[r2SCAN+rVV10] Bi₃SbTe₆ (R3̄m, rhombohedral), W interstitial (Wᵢ), ordered alloy (remark: the spin is unsure; a lower state may be missing): unpaired electron number in the q = +3 state = 3, unpaired electron number in the q = +2 state = 2, local magnetic moment on the W atom in charge state +3, within its PAW sphere = 2.23 μ_B, local magnetic moment on the W atom in charge state +2, within its PAW sphere = 1.53 μ_B